| Formula | Space group | System | Functional | Substitution energy [eV] |
|---|---|---|---|---|
| monoclinic ordered Hf0.75Ti0.25C | C2/m, monoclinic | substitutional Ta impurity at the Ti site, 1 in 6 | MACE-MPA-0 (machine-learned potential) | -0.2 |